We ran HSE06 on interstitial K in Al7BN8 (Cm) (an ordered alloy) (remark: the guest may have taken a host atom's site; this charge state isn't settled) and found that its nearest-neighbour K–N distance, charge state -1 is 2.39 Å and its nearest-neighbour K–N distance, charge state -3 is 2.38 Å.
We ran r2SCAN on a Zn atom (bonded to 5 O; 3.96 Å from the defect) at interstitial H (charge -1; as H on metal; nearest metals Zn at 1.7 Å, Zn at 2.0 Å, Zn at 2.4 Å, Zn at 2.5 Å and Zn at 2.9 Å) in amorphous Ga-Zn-O with Ga:Zn = 1:5 (remark: such values missed their lab check; a learned potential made the glass; usually not the lowest form at this charge) and found that its ⁶⁷Zn NQCC (C_Q) is -11.1 MHz and its quadrupolar asymmetry is 0.27.
When polar orthorhombic (Pca21) ZrO2 with Ba on 3.12% of the cation sites and Ta on 6.25% of the cation sites (stress-free, one quasi-random Zr29Ta2BaO64 cell, uniform polarization reversal with oxygen crossing the cation planes, through Pbcm) is calculated with HSE06 on r2SCAN+rVV10 geometries (remark: not checked against measurements), the energy barrier for polarization reversal is 146.3 meV per formula unit.
We ran r2SCAN on the Be–Al complex (Be_i–Al_Ga) in GaN (gallium(III) nitride) (charge +2, Cs symmetry, local vibrational mode: the 2nd highest of 10 found about its light atoms) (remark: further local modes may be missing) and found that its kinetic energy distribution (KED) fraction for the Be atom in the defect is 0.60, its fractional contribution to the kinetic energy of the mode from one nitrogen atom located 1.67 Å from the defect beryllium is 0.10, its fractional contribution to the kinetic energy of the mode from one nitrogen atom located 1.68 Å from the defect beryllium is 0.10, its kinetic energy distribution (KED) fraction for the Al atom in the defect is 0.02 and its angle between the c axis and the displacement of the defect Be atom is 90 °.
We ran optB86b-vdW on r2SCAN geometries on Ga on the Ta site in tetragonal Ta4N3 (I4/mmm, tetragonal) (rocksalt superstructure with ordered vacancies, minimum over the inequivalent sites) (remark: not checked against measurements) and found that its dissolution energy of Ga with elemental bulk Ga and Ta as reference states is 2.31 eV.
When the transition state of the gas-phase protolysis IrF6 + PH3 → Ir(PH2)F5 + HF (quartet path, step 2 of 2) is calculated with ωB97X-D3(BJ), the imaginary-mode wavenumber (magnitude) is 146 cm^-1, the overall charge on the first reactant's atoms by Hirshfeld (stockholder) partitioning is -0.24 e and the net spin population on the first reactant fragment is 2.13.
We ran r2SCAN-D4/SMD//B3LYP-D4 on the reaction of the HF2⁻ anion with TaO(OH)2–OTaO(OH)2 (model compound for Ta2O5) that cleaves the Ta–O linkage in water (no further explicit solvent waters, etchant at 1 M, metal binds the new group first) (remark: this method missed its lab check; rough, as its top isn't a saddle; the metal has fewer neighbors than in many solids, so may react far more easily than its film; the metal may hold too few waters; with so few waters the barrier may be far off; ωB97M-V's barriers on metals are below measured ones; forms with a further bridge, which can be much lower, were left out) and found that its Gibbs energy of activation at 25 °C taken as the largest increase from the reactants or any preceding minimum is 48.4 kJ/mol and its common logarithm of the transition-state theory (TST) rate per bond per second in 1 molar etchant at 25 °C is 4.3.
We ran DD-r2SCAN on C on O's site next to Sn on Hf's site in monoclinic HfO2 (P21/c) (on the O site with 4 Hf neighbours at a mean 2.20 Å, net spin 1 μB at charge -1 and 0 μB at charge -2) (remark: one charge is never the lowest (negative U); the host also self-traps holes; such barriers missed their lab check, and real ones can be far lower) and found that its Eb (Marcus), hole capture, q = -2 is 1.61 eV.
We ran ωB97M-V/SMD//B3LYP-D4 on water-induced Zr–N bond breaking at an oxidized zirconium nitride surface under aqueous conditions (cluster model: Zr(OH)3-NHZr(OH)3) (hydrolytic cleavage in neat water with 3 additional explicit waters) (remark: this method missed its lab check; includes the metal's uptake of water; the metal may hold too few waters; forms with a further bridge, which can be much lower, were left out) and found that its ΔGRC relative to isolated reactants (T = 25 °C) is -152.4 kJ/mol.
We ran PBEsol on the band of the bend of OH bonded to Si (the higher in wavenumber of 2 such; one mode per cell) at the reacting site after the step B-O-H* + HfCl4 → B-O-HfCl3* + HCl (earlier: BCl3 binds at O-H and loses Cl as HCl, then H2O replaces the grafted group's Cl with OH, releasing HCl (twice)) on hydroxylated α-cristobalite SiO2(101) (single silanols, 4.9 OH/nm²) (cell covering 1.6 square nanometres) (remark: not checked against measurements; the product may have lower forms; rough, from few k-points) and found that its infrared intensity per cell, sum of the two in-plane polarizations is 49 km/mol.
When the H–Y complex (H_i–Y_La) in hexagonal lanthana (P-3m1, trigonal) (charge +1, C1 symmetry, local vibrational mode: the 2nd highest of 3, a bend or wag of H across its bond to O) is calculated with RPBE at r2SCAN's lattice, the harmonic frequency ω is 1119 cm^-1.
We ran LAK on r2SCAN geometries on an O atom (bonded to 3 Ga; 3.67 Å from the defect) at an O vacancy holding one H (charge +1; as H on metal; the missing O was bonded to 1 In, 1 Ga and 2 Zn; nearest metals Zn at 1.9 Å, Zn at 1.9 Å, In at 2.2 Å, Ga at 2.5 Å and Ga at 3.6 Å) in amorphous In-Ga-Zn-O (In:Ga:Zn = 1:4:1) (remark: such values missed their lab check; a learned potential made the glass) and found that its ¹⁷O quadrupole coupling constant (C_Q) is 5.62 MHz.